monoclinic calcium dialuminate (C2/c, monoclinic)
functional: r²SCAN
elastic constant (C11): 246 GPa
elastic constant (C12): 75.4 GPa
elastic constant (C13): 53.3 GPa
elastic constant (C22): 193 GPa
elastic constant (C23): 90.2 GPa
elastic constant (C33): 246 GPa